DFT results

compound & space group & case & functional & remark & result \\
\hline
tetragonal yttrium palladium borocarbide (YPd$_2$B$_2$C) & I4/mmm & - & GGA-PBEsol & - & resistivity from phonons at 300 K (in the basal plane) 55.48 μΩ cm; resistivity from phonons at 300 K (along c) 50.20 μΩ cm; electron-phonon coupling constant λ 1.671; electrons' mean free path at 300 K 2.691 nm \\
trigonal Al$_2$C (aluminum carbide) & P$\bar{3}$m1 & - & r²SCAN & - & energy of formation -0.09 eV/atom \\
trigonal ordered MoS$_{0.5}$Te$_{1.5}$ & P$\bar{3}$m1 & - & r2SCAN+rVV10 & without LO-TO splitting & top optical phonon 393 cm-1 \\
BaAg2SiS3Se & P1 & - & PET-OMAD-S (machine-learned potential) & - & lowest optical phonon at the zone centre (negative if imaginary) 44.22 cm⁻¹ \\
tetragonal Co$_2$ZrGe$_2$ (cobalt zirconium germanide) & I4/mmm & - & HSE & - & volume 14.2 Å³/atom \\
TaPt5 & C2/m & +3% biaxial strain in the (001) plane & MACE-MPA-0 (machine-learned potential) & without LO-TO splitting & top optical phonon 163 cm-1 \\
rhombohedral Zn$_4$MgSe$_3$Te$_2$ & R3m & - & PET-MAD-S 1.6 (machine-learned potential) & without LO-TO splitting & top optical phonon 315 cm-1 \\
PdAl & Pmmn & - & v2-sregTM & - & density of states within about 0.2 eV of the Fermi level 0.467 states/eV per atom; mean Fermi velocity 6.523 10⁵ m/s \\
monoclinic Al$_2$InAs$_2$Sb & Pm & - & GGA-PBEsol & - & volume 26.3 Å³/atom \\
orthorhombic SnSi$_3$CGe$_3$ & Amm2 & - & mBEEF & - & calculated band gap 0.00 eV \\
tetragonal Ti$_5$WSb$_2$ (titanium tungsten antimonide) & P$\bar{4}$m2 & - & WC & doubtful: the average over energy may be far from the value at the Fermi level itself, and can even change the other way & density of states within about 0.2 eV of the Fermi level 1.466 states/eV per atom \\
tetragonal CsAcF$_4$ (cesium actinium fluoride) & P4/mmm & [001] axis strained by +3%, remaining dimensions unchanged & r²SCAN & - & lowest optical phonon at the zone centre (negative if imaginary) 56.74 cm⁻¹; mean electronic relative permittivity 2.236; long-wavelength refractive index (mean over directions) 1.495; birefringence (extraordinary less ordinary index) -0.008 \\